Within PBEsol ΔSCF on r2SCAN geometries, a Zr-for-Ga substitution in wurtzite GaN (charge +1, atom: N with 4 Ga at 1.96 to 1.99 Å, 3.1 Å from the defect) (remark: such values missed their lab check) is found to have a N 1s core-level shift (CLS) referenced to the ideal bulk crystal of 0.49 eV. Within DFT (LDA), perovskite BaTiO3 ((111) film at +2% biaxial strain, space group Cm, pseudocubic axes a ≤ b ≤ c) (remark: not checked against measurements) is found to have an a of 3.986 Å, a lattice constant b of 3.994 Å, a lattice parameter c of 3.994 Å, a cell volume per formula unit of 63.56 Å³, a mean angle subtended at a shared anion by adjacent octahedral cations of 171.8 deg and a max(abs(α − 90°), abs(β − 90°), abs(γ − 90°)) of 1.1 deg. The band of the Hf-Cl stretch of Cl bonded to Hf (the higher in wavenumber of 2 such; one mode per cell) at the reacting site after the step O-HfCl3* + N2H4 → O-HfCl2(NHNH2)* + HCl (earlier: HfCl4 binds at O-H and loses Cl as HCl) on hydroxylated (101) face of α-cristobalite SiO2 with 4.9 OH nm⁻² present as single silanols (1.6 nm² supercell) was studied in r2SCAN+rVV10 (remark: not checked against measurements; the product may have lower forms; less sure, as it couples to atoms that were held), where its per-cell infrared absorption intensity for light polarized normal to the surface equals 14 km/mol. Within r2SCAN-D4//PBE0-D3(BJ), the gas-phase reaction Mo(thd)3 + H2 → MoH(thd)2 + Hthd (thd: 2,2,6,6-tetramethyl-3,5-heptanedionato) (remark: not checked against measurements) is found to have a ΔrH(298 K) of 208.4 kJ mol⁻¹. Ru–CH3NC(CH2)NCH3 bond cleavage in adsorbed Ru(CH3NC(CH2)NCH3) on Ru(10-11), with both fragments staying adsorbed was studied in rev-vdW-DF2 (remark: this method missed its lab check), where its activation energy from the adsorbed reactant equals 0.76 eV. Within transition-state theory on r2SCAN+rVV10, one Ru adatom on strained Cu(110) (εxx = εyy = +3%) (remark: not checked against measurements; the adatom is metastable, as it's lower once it enters or rearranges the surface) is found to have a jump rate per path in the next-easiest direction after the easiest at 25 °C of 3.3e-18 s⁻¹, a jump rate per path in the next-easiest direction after the easiest at 100 °C of 3.5e-12 s⁻¹, a jump rate per path in the next-easiest direction after the easiest at 250 °C of 2.6e-05 s⁻¹ and a jump rate per path in the next-easiest direction after the easiest at 400 °C of 0.16 s⁻¹. the gas-phase dissociative electron attachment e⁻ + CrMe2 → CrMe⁻ + CH3 was studied in PBE0-D3(BJ)//ωB97X-D3(BJ) (remark: not checked against measurements), where its thermochemical reaction threshold ΔE(0 K) equals 1.57 eV. Within rev-vdW-DF2, Ni(100) with adsorbed H2O and no other surface species or termination layer (intact molecule, surface coverage 1.04 nm^-2) is found to have a shortest O-Ni bond length between adsorbate and surface of 2.23 Å. Within r2SCAN+rVV10, the reaction Ga* + 3 F* + HCl(g) → Ga vacancy + GaF2Cl(g) + HF(g) at a top Ga atom (originally bonded to 3 F and 2 O) on β-Ga2O3(010) slab with a fluorinated surface holding 11.6 F per nm² (surface unit cell of 1.37 nm²) (remark: this method missed its lab check on which materials etch; the surface is metastable, as it has a lower form) is found to have a ΔE_rxn per atom removed (overall reaction) of 4.55 eV. an unsupported 6-cation-layer (001) slab cleaved from ferroelectric o-HfO2 (Pca21) (polar c direction, ε∥ = -3% (biaxial), each 25 Å² cell carrying 1 extra OH⁻ on its positive surface and 1 extra H⁺ on its negative surface) was studied in r2SCAN on r2SCAN+rVV10 geometries (remark: not checked against measurements), where its E_surf (mean of both faces, relative to the equally strained crystal and free H2O at 0 K) equals 1.36 J/m2, its energy relative to the bulk monoclinic (P21/c) phase without strain and free H2O at 0 K equals 525.4 meV per cation and its ΔE_bulk of the parent crystal at the same strain vs. the strain-free m-phase (P21/c) equals 176.8 meV per cation. A Cu-for-Si substitution in 4H-SiC (4H polytype, charge -2, spin 1/2, on the hexagonal site of Si, about Cs symmetry, nucleus: Cu with 4 C at 2.01 to 2.05 Å, part of the defect and with the most spin) was studied in r2SCAN on HSE06 geometries, where its integrated spin magnetization in the atom's Voronoi volume equals 0.387 electrons. Within harmonic transition-state theory on RPBE//rev-vdW-DF2, the reaction C2H4* → CH2CH* + H* on Si-terminated ZrSi2(021) (axes c < a < b) (remark: the barrier may be too low, as DFT didn't follow the whole path) is found to have a log10 of the forward rate constant in s⁻¹ at 200 °C of 3.9, a log10 of the forward rate constant in s⁻¹ at 300 °C of 5.5, a log10 of the forward rate constant in s⁻¹ at 400 °C of 6.6, a common logarithm of the rate constant of the back reaction in s⁻¹ per site, at 300 °C and unit coverages of 2.1 and a log10 of the reactive sticking probability at 300 °C of -7.2.